Task: estimate the SCAN result for tetragonal iridium tungsten oxide IrWO4 [I41md, no. 109].
Answer: average DOS within approximately ±0.4 eV of the Fermi level 0.450 states/eV per atom

Q: What does DFT-r2SCAN give for a S-on-Te substitution (S_Te) in trigonal nickel silver telluride Ni2AgTe3 [P-3m1, no. 164] (1 in 18)?
A: The average DOS within approximately ±0.4 eV of the Fermi level is 0.304 states/eV per atom.

Q: What does v2-sregTM give for a Se-on-As substitution (Se_As) (site 3 of 5) in monoclinic Mo4P3As5 [Cm, no. 8] (1 in 15)?
A: The average DOS within approximately ±0.4 eV of the Fermi level is 0.377 states/eV per atom.

Task: estimate the DFT-r2SCAN result for an Al-on-Pt substitution (Al_Pt) in rhombohedral platinum cobalt oxide PtCoO2 [R-3m, no. 166] (1 in 7) (remark: doubtful).
Answer: average DOS within approximately ±0.4 eV of the Fermi level 0.210 states/eV per atom

Q: What does DFT-HSE06 give for the (10-10) surface of Au3CuIn2Sn6 [P-3m1] (7.6 Å film)?
A: The calculated band gap is 0.00 eV.

Task: estimate the r2SCAN+D3(BJ)+SOC result for a free-standing 2D crystal of monoclinic copper aluminum telluride CuAlTe2 [Pm, no. 6] (2 layers).
Answer: IP 4.49 eV

Task: estimate the DFT (LDA) result for a tetragonal intermetallic YZrCo2(110) slab [P4/mmm, no. 123] (6.8 Å film) (remark: doubtful).
Answer: total magnetic moment per atom 0.00 μ_B/atom

Task: estimate the DFT-r2SCAN result for the (100) surface of Sn2HgS3 [I4/mmm] (3.9 Å film).
Answer: surface energy per unit area 0.15 J m⁻²

Task: estimate the DFT-r2SCAN result for a neutral Ge self-interstitial (Ge_i) in monoclinic Cd4GeSiO8 [P2/m, no. 10] (28-atom cell).
Answer: calculated largest gap near EF 1.345 eV and calculated highest occupied to lowest unoccupied eigenvalue gap 0.075 eV

Q: What does rev-vdW-DF2 give for monoclinic tantalum vanadium nitride TaV2N [C2/m, no. 12]?
A: The average DOS within approximately ±0.2 eV of the Fermi level is 0.605 states/eV per atom and the average band velocity magnitude at EF is 3.106 10⁵ m/s.

Task: estimate the DFT-r2SCAN result for a monoclinic intermetallic Pd8AuSn2(001) slab [C2/m, no. 12] (12.1 Å film).
Answer: work function Φ 4.63 eV

Task: estimate the DFT-PBEsol result for tetragonal intermetallic TiAu4 [I4/m, no. 87].
Answer: average DOS within approximately ±0.2 eV of the Fermi level 0.692 states/eV per atom

Task: estimate the MACE-MPA-0 (machine-learned potential) result for an As-on-P substitution (As_P) (site 1 of 2) in monoclinic NaP2SbS6 [P21, no. 4] (1 in 8).
Answer: substitutional energy 0.95 eV

Q: What does DFT-PBEsol give for rhombohedral magnesium zirconium oxide MgZrO3 [R3c, no. 161]?
A: The median optical excitation energy is 8.478 eV.

Task: estimate the DFT-r2SCAN result for neutral antisite Sb on the Ga sublattice (Sb_Ga) (site 2 of 4) in monoclinic Ga4AlAsSb4 [Cm, no. 8] (30-atom cell, from the pure elements).
Answer: E_f 2.16 eV

Q: What does PBEsol+D3(BJ) give for a fcc Ag(311) slab (12.2 Å film)?
A: The average DOS within approximately ±0.2 eV of the Fermi level is 0.260 states/eV per atom.